First-principles data

formula; symmetry; system; method; QTAIM charge of the Bi atom with the defect in the +1 charge state [e]; QTAIM charge of the Bi atom with the defect in the 0 charge state [e]; QTAIM charge of the Bi atom with the defect in the -1 charge state [e]
orthorhombic GeAsSe; Pnna; Bi_Se; r²SCAN+rVV10; 0.57; 0.35; 0.12